First-principles data

When a Zn atom (bonded to 4 O; 3.91 Å from the defect) at interstitial H (charge +1; as a hydroxyl; nearest metals Zn at 2.3 Å, Zn at 2.4 Å, Zn at 2.4 Å, Ga at 2.6 Å and Zn at 3.1 Å) in non-crystalline Ga-Zn oxide of metal composition Ga:Zn = 1:5 is calculated with r2SCAN meta-GGA (remark: not checked against measurements; a learned potential made the glass; includes a lasting rearrangement of the glass; without the cell's charged background, about 0.2 eV higher per unit of positive charge; with the core hole its sign may differ), the initial-state Zn 1s core-level shift (CLS) from the mean Zn binding energy in the defect-free film is 0.52 eV and the ΔE_B(Zn 1s, initial state) with respect to the same site in the defect-free cell is 0.05 eV.